Computed values

CeSiBO5 in P31 was studied in r²SCAN+U, where its shortest B–O distance equals 1.44 angstrom, its shortest Si–O distance equals 1.60 angstrom and its shortest Ce–O distance equals 2.39 angstrom.
Within r²SCAN+U, Ba₄Co₃NbO₁₂ in P1, no. 1 is found to have a shortest Co–O distance of 1.84 angstrom, a shortest Nb–O distance of 1.94 angstrom and a shortest Ba–O distance of 2.77 angstrom.
La₃Ga₅NbO₁₄ in C2, no. 5 was studied in r2SCAN, where its shortest Ga–O distance equals 1.81 angstrom, its shortest Nb–O distance equals 2.00 angstrom and its shortest La–O distance equals 2.41 angstrom.
Within r²SCAN+rVV10, AgSbS in Pnma, no. 62 is found to have a shortest Sb–S distance of 2.43 angstrom and a shortest Ag–S distance of 2.53 angstrom.
NaCaAsO4 in Pnma was studied in r2SCAN, where its shortest As–O distance equals 1.68 angstrom, its shortest Ca–O distance equals 2.30 angstrom and its shortest Na–O distance equals 2.37 angstrom.
CuInGeSe₄ in I4̄, no. 82 was studied in r²SCAN+rVV10, where its shortest Ge–Se distance equals 2.38 angstrom, its shortest Cu–Se distance equals 2.40 angstrom and its shortest In–Se distance equals 2.60 angstrom.
La₃PtGa₅O₁₄ in P321, no. 150 was studied in r2SCAN, where its shortest Ga–O distance equals 1.81 angstrom, its shortest Pt–O distance equals 2.02 angstrom and its shortest La–O distance equals 2.42 angstrom.
Er₂Ru₂O₇ pyrochlore was studied in r2SCAN, where its shortest Ru–O distance equals 1.99 angstrom and its shortest Er–O distance equals 2.18 angstrom.
SrTaSbO₆ in P3̄1c, no. 163 was studied in r2SCAN, where its shortest Sb–O distance equals 1.99 angstrom, its shortest Ta–O distance equals 2.00 angstrom and its shortest Sr–O distance equals 2.56 angstrom.
Within r2SCAN, MgGaON in Pca2₁, no. 29 is found to have a shortest Ga–N distance of 1.92 angstrom, a shortest Ga–O distance of 1.96 angstrom and a shortest Mg–O distance of 1.99 angstrom.
Within r2SCAN, Hf4TiC5 in I4/m is found to have a shortest Ti–C distance of 2.26 angstrom and a shortest Hf–C distance of 2.28 angstrom.
NaAsS₂ in P2₁/c, no. 14 was studied in r2SCAN, where its shortest As–S distance equals 2.18 angstrom and its shortest Na–S distance equals 2.83 angstrom.
Within r2SCAN, ThCr2Si2-type BaRh₂As₂ is found to have a shortest Rh–As distance of 2.45 angstrom and a shortest Ba–As distance of 3.43 angstrom.
Within r²SCAN+rVV10, spinel Y₂MgTe₄ is found to have a shortest Mg–Te distance of 2.79 angstrom and a shortest Y–Te distance of 3.07 angstrom.
Within r2SCAN, CuRu₂(P₂O₇)₂ in P1̄, no. 2 is found to have a shortest P–O distance of 1.50 angstrom, a shortest Cu–O distance of 1.92 angstrom and a shortest Ru–O distance of 1.98 angstrom.
Li₂ZnGeS₄ in Pc, no. 7 was studied in r2SCAN, where its shortest Ge–S distance equals 2.22 angstrom, its shortest Zn–S distance equals 2.32 angstrom and its shortest Li–S distance equals 2.39 angstrom.
Within r2SCAN, AgBO₂ in I4̄2d, no. 122 is found to have a shortest B–O distance of 1.50 angstrom and a shortest Ag–O distance of 2.40 angstrom.
LaAlTeO₆ in P3̄1c, no. 163 was studied in r2SCAN, where its shortest Al–O distance equals 1.91 angstrom, its shortest Te–O distance equals 1.92 angstrom and its shortest La–O distance equals 2.46 angstrom.
Within r2SCAN, La₃CrN₅ in I4/mcm, no. 140 is found to have a shortest Cr–N distance of 1.72 angstrom and a shortest La–N distance of 2.52 angstrom.
Cr₂ZrO₈ in P3̄m1, no. 164 was studied in r²SCAN+rVV10, where its shortest Cr–O distance equals 1.57 angstrom and its shortest Zr–O distance equals 2.08 angstrom.
Within r2SCAN, KFe₂Se₃ in Cmcm, no. 63 is found to have a shortest Fe–Se distance of 2.34 angstrom and a shortest K–Se distance of 3.56 angstrom.
Within r2SCAN, EuNi2As2 in I4/mmm is found to have a shortest Ni–As distance of 2.35 angstrom and a shortest Eu–As distance of 3.19 angstrom.
B2 BaSe was studied in r²SCAN+rVV10, where its shortest Ba–Se distance equals 3.42 angstrom.
Within r2SCAN, ThRh₂B₂C in I4/mmm, no. 139 is found to have a shortest B–C distance of 1.52 angstrom, a shortest Rh–B distance of 2.19 angstrom and a shortest Th–C distance of 2.73 angstrom.
YGaS₃ in Ama2, no. 40 was studied in r²SCAN+rVV10, where its shortest Ga–S distance equals 2.23 angstrom and its shortest Y–S distance equals 2.66 angstrom.
Within r2SCAN, LiAlMo2O8 in P-1 is found to have a shortest Mo–O distance of 1.71 angstrom, a shortest Al–O distance of 1.86 angstrom and a shortest Li–O distance of 1.95 angstrom.
Cs₃As₂Cl₉ in P3̄m1, no. 164 was studied in r²SCAN+rVV10, where its shortest As–Cl distance equals 2.34 angstrom and its shortest Cs–Cl distance equals 3.58 angstrom.
Within r2SCAN, U3O8(OH)2 in P-1 is found to have a shortest O–H distance of 0.98 angstrom and a shortest U–O distance of 1.79 angstrom.
Within r2SCAN, MnPdAs in P-62m is found to have a shortest Pd–As distance of 2.49 angstrom and a shortest Mn–As distance of 2.69 angstrom.
Within r²SCAN+rVV10, AgSb₂F₁₂ in P1̄, no. 2 is found to have a shortest Sb–F distance of 1.85 angstrom and a shortest Ag–F distance of 2.11 angstrom.
BiGeTe₃ in P3̄1m, no. 162 was studied in r²SCAN+rVV10, where its NN Ge–Ge separation equals 2.41 angstrom, its shortest Ge–Te distance equals 2.59 angstrom and its shortest Bi–Te distance equals 3.17 angstrom.
TeO₂ in P1̄, no. 2 was studied in r²SCAN+rVV10, where its shortest Te–O distance equals 1.89 angstrom.